{"compound": "WRu2", "space_group": "P63/mmc", "method": "r2SCAN meta-GGA", "basal-plane resistivity due to electron-phonon scattering at 300 K [μΩ-cm]": 17.14, "300 K lattice-scattering resistivity along c [μΩ-cm]": 23.20, "electron-phonon coupling parameter": 0.762, "electronic mean free path ℓ at 300 K [nm]": 4.020}
{"compound": "Pb5Se7", "space_group": "#12", "method": "GGA-PBEsol", "ρ [g/cm³]": 7.888, "nearest-neighbor distance averaged over all atoms [Å]": 2.872, "cell length b [Å]": 4.113, "lattice angle β of the conventional cell [degrees]": 102.1, "mean distance between the Pb site and its first-shell neighbors [Å]": 2.897}
{"compound": "Sn2RbCsO3", "space_group": "#166", "method": "HSE06 hybrid DFT", "calculated band-gap energy [eV]": 1.8}
{"compound": "InZnPtRh", "space_group": "#47", "method": "r2SCAN meta-GGA", "lattice parameter a [Å]": 3.506, "cell length b [Å]": 4.161, "cell length c [Å]": 4.228, "ρ [g/cm³]": 12.88, "nearest-neighbor distance averaged over all atoms [Å]": 2.720}
{"compound": "Co4Ca2B4ON", "space_group": "#65", "system": "-1.2% uniaxial deformation along [100]", "method": "CHGNet 0.3.0 (machine-learned potential)", "average volume per atom [Å³/atom]": 11}
{"compound": "TlCdAsSe", "space_group": "#160", "system": "with the lattice vectors of CdInAsSe", "method": "GGA-PBEsol", "calculated band-gap energy [eV]": 0.0}
{"compound": "InPdMg5", "space_group": "#123", "method": "PET-OMat-S (machine-learned potential)", "lowest zone-centre optic mode frequency (negative when imaginary) [cm⁻¹]": 87.98}
{"compound": "ScAlN2", "space_group": "P4/mmm", "method": "DD-r2SCANH", "calculated band-gap energy [eV]": 1.8}